First-principles data

Formula, Space group, System, Theory, Remark, Average electron effective mass [mₑ]
Si2CN4, Aea2, -1.5% biaxial strain in the (010) plane, DFT-PBEsol, -, 1.05
AgYSSe, P2₁, at 8 GPa, optB88-vdW, -, 0.54
Mn₄CdMgS₂Se₄, P1, -, DFT-r2SCAN, not the ground state, 0.14
GaAgSe₂, Ibam, -, mTASK, -, 0.37
AlLaB₂O₆, R3̄, -, DFT-HSE06, doubtful, 2.27
ordered MgSe₀.₁₂₅Te₀.₈₇₅, Pmm2, +3% uniaxial strain along [010], SCAN, -, 0.22
CBrN, R3m, -, r2SCAN+D3(BJ), doubtful, 1.18
ZnHgMg₃S₅, R3m, -, DFT-r2SCAN, -, 0.23
ordered Sr₀.₂₅Ca₀.₇₅Po, Pm3̄m, +1.5% biaxial strain in the (110) plane, DFT-r2SCAN, -, 0.37
BiLi₃Se₄, I4̄2m, -, DFT-PBEsol, doubtful, 0.64
α-KrF₂, -, at 2 GPa, vdW-DF2, -, 0.92
Cd₅Mg₂Te₇, R3m, +1.5% biaxial strain in the (0001) plane, DFT-r2SCAN, -, 0.12
NbGaO₄, C2/m, +1.5% uniaxial strain along [100], DFT-r2SCAN, -, 1.85
orthorhombic GeSe, -, +0.75% uniaxial strain along [010], DFT-r2SCAN, -, 0.25
Pb₂GeSe₄, P2₁/m, on the lattice of Ba2GeSe4, DFT-r2SCAN, -, 0.32
NiO, R3̄m, -0.75% uniaxial strain along [1-100], PBEsol+SOC, doubtful, 0.90